SrGaGe (space group P6$_{3}$/mmc), r2SCAN structure / r2SCAN + SOC / ballistic conductance per unit area across the (0001) plane: 0.312 ×10¹⁵ S/m² / ballistic conductance per unit area across the (10$\bar{1}$0) plane: 0.223 ×10¹⁵ S/m² / ballistic conductance per unit area across the (11$\bar{2}$0) plane: 0.223 ×10¹⁵ S/m² / ballistic conductance per unit area across the (10$\bar{1}$1) plane: 0.231 ×10¹⁵ S/m²
an O vacancy in a stack of amorphous Al2O3 between TaN(001) electrodes with 4.8 more O per nm², 5.7 Å from the electrode's outer plane at interface 2, in the amorphous Al2O3, at a site bonded to 3 Al, 8.0×10¹³ per cm² / LAK (remark: one site in one model; unstable Bader basins) / Bader electron transfer from the defect to the electrode: -0.01
gas-phase dipolar dissociation e⁻ + Ge(SiH$_{3}$)$_{4}$ → Ge(SiH$_{3}$)$_{3}$⁻ + SiH$_{3}$⁺ + e⁻ / r2SCAN-D4//ωB97X-D3(BJ) (remark: not checked against measurements) / 0 K thermochemical limit for the reaction: 8.64 eV
a-Si$_{3}$N$_{4}$ with an areal density of 4.3 per nm² for NH$_{2}$ and 4.3 per nm² for NH, reaction N-H* + Si2H6 → N-SiH3* + SiH4, 1.16 nm² cell / optB88-vdW//r2SCAN+rVV10 (remark: r2SCAN+rVV10 missed its lab check on barriers; a lower path may exist; its edge-sharing tetrahedra may be unusually reactive; one patch of a glass that a learned potential made; the slab has a lower form) / activation energy E$_{a}$ referenced to the adsorbed state: 1.39 eV / E$_{TS}$ − E(separated reactants): 0.80 eV
gaseous Si(NMe2)4, name: tetrakis(dimethylamino)silane / ωB97M-V//ωB97X-D3(BJ) (remark: not checked against measurements) / IE_v: 7.78 eV / ionization energy (adiabatic): 7.28 eV
surface reaction SiH$_{2}$N(C(CH$_{3}$)(NCH$_{3}$))(CH$_{3}$)(ads) → Me-amd(ads) + SiH$_{2}$(ads) on Cu(111), Me-amd: N,N'-dimethylacetamidinate / r2SCAN+rVV10//rev-vdW-DF2 (remark: not checked against measurements) / energy of reaction with all species adsorbed separately: 0.43 eV
[1$\bar{1}$0] symmetric tilt grain boundary with (1 1 10) boundary plane in C11b MoSi$_{2}$ / r²SCAN (remark: not checked against measurements) / ideal work of separation: 2.96 J/m2
gas-phase SiH$_{2}$Cl$_{2}$ activation by Ir(acac)(CO)$_{2}$ via oxidative addition to form IrH(SiHCl$_{2}$)(acac)(CO)$_{2}$, acac: acetylacetonate / transition-state theory with Eckart tunneling on ωB97M-V//ωB97X-D3(BJ) (remark: this method missed its lab check on rates; may be far slower at low pressure) / log10 of the per-collision reaction probability at 100 °C in the high-pressure limit: -12.5 / log10 of the per-collision reaction probability at 200 °C in the high-pressure limit: -11.1 / log10 of the per-collision reaction probability at 300 °C in the high-pressure limit: -10.2 / log10 of the per-collision reaction probability at 400 °C in the high-pressure limit: -9.5
fluorinated wurtzite ZnO(10-10), with 11.9 F per nm², ligand transfer F* + CCl4 → Cl* + CFCl3, which hands Cl to a top Zn atom (originally bonded to 4 F and 1 O), 1.34 nm² cell / transition-state theory on r2SCAN+rVV10 (remark: this method missed its lab check on barriers; a higher saddle may lie on the way; the surface is metastable, as it has a lower form) / log10 of the reaction rate per free site (s⁻¹) from the gas at 1 Torr and 150 °C: 2.0 / log10 of the reaction rate per free site (s⁻¹) from the gas at 1 Torr and 250 °C: 2.0 / log10 of the reaction rate per free site (s⁻¹) from the gas at 1 Torr and 350 °C: 2.0 / log10(k/s⁻¹) from the adsorbed state at 150 °C: 7.2 / log10(k/s⁻¹) from the adsorbed state at 250 °C: 8.2 / log10(k/s⁻¹) from the adsorbed state at 350 °C: 8.9
a shorted capacitor of polar (Pca21) ZrO2 (111) between Pt(111) electrodes, 6 cation planes thick, fcc Pt strained to fit the film, abrupt single-domain model, polarization counted from cubic fluorite / LDA on r2SCAN+rVV10 geometries (remark: the same calculation in r2SCAN+rVV10 missed its lab check; includes any change in the interface's bonding) / ΔΦ$_{B}$ for electrons (P away from electrode − P toward electrode): 0.08 eV
Pt2Al3 (space group P-3m1), off-center C on Al's site, the 1a Al site / RPBE + defect scattering theory (remark: not checked against measurements) / direction-averaged residual resistivity per atomic percent in the dilute limit: 14.2 μΩ cm per at.%
the reactant complex of the gas-phase protolysis In(CH3)3 + HCOOH → In(HCOO)(CH3)2 + CH4, singlet / ωB97X-D3(BJ) / distance between the In and C atoms whose bond is broken in the reaction: 2.20 Å / indium-carbon bond order from Mayer analysis for the bond that the reaction breaks: 0.91 / distance between the H and O atoms whose bond is broken in the reaction: 0.99 Å / hydrogen-oxygen bond order from Mayer analysis for the bond that the reaction breaks: 0.90 / In–O separation for the bond created by the reaction: 2.43 Å / indium-oxygen bond order from Mayer analysis for the bond that the reaction forms: 0.19
α-cristobalite SiO2(101) with 4.9 single silanols per nm², band of the rock of CH3 bonded to N (the 2nd highest in wavenumber of 3 such; one mode per cell) at the reacting site after the step O-Hf(C5H5)(NMe2)2* → O-HfH(C5H5)(NMe2)* + MeN=CH2 (earlier: HfCp(NMe2)3 binds at O-H and loses NMe2 as HNMe2), 1.6 nm² cell / rev-vdW-DF2 (remark: such values missed their lab check in r2SCAN+rVV10; the product may have lower forms) / harmonic frequency: 1112 cm-1
amorphous Ga-Zn oxide (Ga:Zn = 2:1), Zn atom (neighbours O at 1.85, 1.89 and 1.91 Å; nearest metal Ga at 2.89 Å; 4.3 Å from the defect) at an O vacancy (charge +1; the missing O was bonded to 3 Ga; nearest metals Ga at 1.9 Å, Ga at 2.1 Å, Ga at 2.4 Å, Ga at 2.8 Å and Zn at 3.1 Å) / LAK on r2SCAN geometries (remark: not checked against measurements; a learned potential made the glass; the isotropic part lacks core polarization; this form is never the stable one in HSE06) / A$_{iso}$(⁶⁷Zn): 17.2 MHz / smallest-magnitude ⁶⁷Zn A-tensor principal component: 16.6 MHz / principal ⁶⁷Zn HFCC (middle in magnitude): 17.0 MHz / ⁶⁷Zn hyperfine tensor eigenvalue of greatest magnitude: 17.9 MHz
reaction Ni(C$_{2}$H$_{4}$)(CO)$_{3}$(g) → Ni(CO)$_{3}$(g) + C$_{2}$H$_{4}$(g) / ωB97M-V//ωB97X-D3(BJ) (remark: not checked against measurements) / BDE at 0 K: 0.63 eV
InI3 adsorbed on hydroxylated α-Al2O3(0001), with 15.3 bridging OH per nm², coverage 0.73 per nm², intact / HSE06-D3//r2SCAN+rVV10 (remark: not checked against measurements; counts from the monomer, though the vapour can be largely dimers) / E$_{ad}$ (negative values indicate attraction to the surface): -2.78 eV